DFT results

[evGW@r2SCAN] CaN2Cl2 (C2/m), +2.4% biaxial strain in the (001) plane: calculated bandgap = 10.8 eV
[N12] AgCa8Zn3 (#89): average DOS within approximately ±0.4 eV of the Fermi level = 0.902 states/eV per atom
[CAM-B3LYP] P2SnZn (#115), +1.6% biaxial strain in the (001) plane, other dimensions held: calculated bandgap = 3.6 eV [observed: unstrained P2SnZn (chalcopyrite, I-42d): band gap = 1.66 eV (at Γ)]
[GGA-PBEsol] Ag2AuSn2 (#156): enthalpy of formation = 0.0 eV/atom
[r²SCAN] LaGe2TaO8 (I-4): enthalpy of formation = -2.5 eV/atom
[HSE06] Cd4PdSr (#187): C33 = 103.8 GPa, C44 = 20.80 GPa, νH = 0.321, longitudinal sound speed in the polycrystalline material = 3.341 km s⁻¹, vt (polycrystal) = 1.717 km s⁻¹, Debye characteristic temperature from elastic data = 198.5 K
[r2SCAN+D3(BJ)-ATM] AlInLi2S3Se (#8): enthalpy of formation = -1.3 eV/atom
[HSE06+D3(BJ)] PtS4Se4Sn3 (#156): calculated bandgap = 1.5 eV
[SevenNet-0 (machine-learned potential)] Ni2RhSc (#123): volume per atom = 14 Å³ per atom
[r2SCAN+SOC] Rh6ScZr (#123): enthalpy of formation = -0.7 eV/atom
[EAM (force field)] Ag2Mo (#166): C44 = 24.78 GPa, νH = 0.358, longitudinal sound speed in the polycrystalline material = 3.915 km s⁻¹, vt (polycrystal) = 1.841 km s⁻¹, Debye characteristic temperature from elastic data = 238.2 K
[SevenNet-0 (machine-learned potential)] RuCuAl (P4/nmm), on the lattice of FeCuAl (remark: without LO-TO splitting): highest Γ-point phonon frequency = 405 1/cm